Simulation summary

PrAg2Ga2 (#139)
functional: PBEsol
formation energy per atom: -0.36 eV/atom

BaAuBiS3 (P21/m)
functional: MACE-MPA-0 (machine-learned potential)
formation energy per atom: -0.84 eV/atom

C16H22Br6F2N2Sn (#2)
functional: LDA
formation energy per atom: -0.40 eV/atom

MgSnSTe (#38)
functional: HSE06
remark: doubtful: it includes the strain energy of another functional's geometry
formation energy per atom: -0.63 eV/atom

La3Pd4Si4 (Immm)
functional: r2SCAN+SOC
remark: doubtful: it includes the strain energy of another functional's geometry
formation energy per atom: -0.99 eV/atom

V5Sb4 (#87)
functional: mBEEF
remark: doubtful: it includes the strain energy of another functional's geometry
formation energy per atom: -0.21 eV/atom

Nb2SSi (#194)
functional: MS2
formation energy per atom: -0.48 eV/atom

Nb2NiBi (#11)
functional: HSE06
formation energy per atom: 0.04 eV/atom

ZnHfO3 (#148)
functional: r²SCAN
formation energy per atom: -2.91 eV/atom

Mg2Al2Te5 (#164)
functional: r2SCAN+D3(BJ)
formation energy per atom: -0.73 eV/atom

C5H4N2O3Se2 (P-1)
functional: LDA
remark: doubtful: it includes the strain energy of another functional's geometry
formation energy per atom: -0.43 eV/atom

SnPb3S2SeTe (#107)
functional: PBEsol
formation energy per atom: -0.44 eV/atom

TiTa2W5 (#6)
functional: r²SCAN
formation energy per atom: -0.05 eV/atom

InAl3BSb5 (#160)
functional: r²SCAN
formation energy per atom: 0.01 eV/atom

Mg5RhAg (P4/mmm)
functional: LDA
formation energy per atom: -0.22 eV/atom

Co2Ni2Cu3 (#44)
functional: HSE06
remark: doubtful: it includes the strain energy of another functional's geometry
formation energy per atom: 0.02 eV/atom

Mg2In2S3Te2 (#164)
functional: BEEF-vdW
formation energy per atom: -0.83 eV/atom

Mo3NbAl2N2 (P3m1)
functional: RPA@r2SCAN
formation energy per atom: -0.35 eV/atom

InAl2Ga2N3As2 (Cm)
functional: OFR2
remark: doubtful: it includes the strain energy of another functional's geometry
formation energy per atom: -0.50 eV/atom

Hf2ZnC (Cmcm)
functional: r²SCAN
formation energy per atom: -0.74 eV/atom

Hf2ZrN (Cmmm)
functional: RPA@r2SCAN
formation energy per atom: -0.96 eV/atom

CAsF5N2OSe2 (#14)
functional: N12
remark: doubtful: it includes the strain energy of another functional's geometry
formation energy per atom: -1.06 eV/atom

Ti2Ru2Co2ZnAl (P-4m2)
functional: r2SCAN+rVV10
formation energy per atom: -0.53 eV/atom

InPd4NiSn2 (#38)
functional: PBEsol
formation energy per atom: -0.43 eV/atom